Simulation summary

With r2SCAN, we obtain for Ca2ScO3 (space group Immm, #71) a shear modulus of 96 GPa and a Young's modulus of 234 GPa.
With r2SCAN, we obtain for Ca4Ta2O9 (space group P-3c1, #165) (remark: without LO-TO splitting) a highest zone-center phonon of 774 cm⁻¹.
With r2SCAN+rVV10, we obtain for the (100) surface plane of SnSbSe (space group C2/m, #12) an ionization energy of 4.93 eV.
Calculations on Ni2PdS4 (space group Imma) with r2SCAN+rVV10 yield a spin polarisation of the current, negative for the minority spin of 86 %, a root-mean-square Fermi velocity of 2.98 10⁵ m/s, a lowest plasma frequency of any direction of 2.36 eV, a resistivity times mean free path of 25.9 10⁻¹⁶ Ω m², a resistivity times mean free path, along the best axis of 23.6 10⁻¹⁶ Ω m² and a resistivity times mean free path, along the worst axis of 27.5 10⁻¹⁶ Ω m².
With r2SCAN, we obtain for Y2WO6 (space group P2/c, #13) a density of 6.79 g/cm³, an energy above competing phases of -52 meV/atom and a cohesive energy of 7.02 eV/atom. In experiments on Y2WO6 (P21/m), the density is 6630 kg/m³.
With r2SCAN+U, we obtain for Fe(SeO3)F (space group P21/c, #14) a Debye mean of the sound speeds of 3.17 km/s, a highest sound speed in any direction of 6.99 km/s, a lowest sound speed in any direction of 2.34 km/s, an acoustic impedance of a polycrystal of 22.7 MRayl and a least lattice thermal conductivity at 300 K by Cahill's model of 0.99 W/(m K).
Calculations on Li6MgPd12 (space group R-3) with r2SCAN+rVV10, from the optical spectrum yield a plasma energy of the free electrons of 2.49 eV.
Calculations on Cu2CdGeSe2S2 (space group Pmn21) (temperature: 300, mass of: Cd, mass: 65.4) with Boltzmann equation in r2SCAN, with Cd's mass set to 65.4 yield a mean lattice thermal conductivity at 300 K by the Boltzmann equation in r2SCAN, with one element's mass changed of 3.41 W/(m K), a lattice thermal conductivity in its best direction at 300 K by the Boltzmann equation in r2SCAN, with one element's mass changed of 3.70 W/(m K), a lattice thermal conductivity in its worst direction at 300 K by the Boltzmann equation in r2SCAN, with one element's mass changed of 2.83 W/(m K), a ratio of the best direction's lattice thermal conductivity to the worst's at 300 K by the Boltzmann equation in r2SCAN, with one element's mass changed of 1.31, a mean lattice thermal conductivity with one isotope of each element at 300 K by the Boltzmann equation in r2SCAN, with one element's mass changed of 3.43 W/(m K) and a mean width of the phonons, as a share of their frequency, at 300 K by the Boltzmann equation in r2SCAN, with one element's mass changed of 2.89 %.
With r2SCAN+rVV10, we obtain for Cd2Zn2Te3S (space group C2, #5) a bulk modulus of 52 GPa.
Calculations on SrHfGeO5 (space group C2/c, #15) with r2SCAN yield a formation energy of -3.02 eV per atom.
Calculations on V2O5 (space group P4/n, #85) with HSEsol yield a calculated band gap of 2.48 eV. Measurements on V2O5 (Pmmn) find a band gap of 2.3 eV.
With HSE06, we obtain for Cu2CdSnTe2Se2 (space group Fmm2) a formation energy of -0.41 eV per atom.